DFT results

When the 28 In atoms in amorphous indium gallium zinc oxide with an atomic ratio of In:Ga:Zn = 2:1:2 (quenched sample no. 7, free of defects) is calculated with r²SCAN (remark: not checked against measurements; a learned potential made the glass), the initial-state contribution to the indium 1s binding-energy shift, averaged over the 3 atoms bonded to 4 O and referenced to the average of all indium atoms is 0.18 eV, the initial-state contribution to the indium 1s binding-energy shift, averaged over the 9 atoms bonded to 5 O and referenced to the average of all indium atoms is 0.04 eV and the initial-state contribution to the indium 1s binding-energy shift, averaged over the 16 atoms bonded to 6 O and referenced to the average of all indium atoms is -0.06 eV. We ran r²SCAN on the 72 In atoms in amorphous In<sub>2</sub>O<sub>3</sub> (a-In<sub>2</sub>O<sub>3</sub>) (quenched sample no. 6, free of defects) (remark: not checked against measurements; a learned potential made the glass) and found that its initial-state contribution to the indium 1s binding-energy shift, averaged over the 3 atoms bonded to 4 O and referenced to the average of all indium atoms is 0.25 eV, its initial-state contribution to the indium 1s binding-energy shift, averaged over the 25 atoms bonded to 5 O and referenced to the average of all indium atoms is 0.16 eV and its initial-state contribution to the indium 1s binding-energy shift, averaged over the 43 atoms bonded to 6 O and referenced to the average of all indium atoms is -0.11 eV.